Calculated properties

Task: estimate the r2SCAN+U result for MnFeO3 (Pna21, No. 33).
Answer: density 5.30 g/cm³ and energy above competing phases 76 meV/atom
When MnFeO3 (bixbyite, Ia-3) is measured, the density is 4.945 g/cm³.

Q: What does DFT (r2SCAN) give for Li2HgS2 (P-4m2)?
A: The density is 4.69 g/cm³, the energy above competing phases is 44 meV/atom and the cohesive energy is 2.86 eV/atom.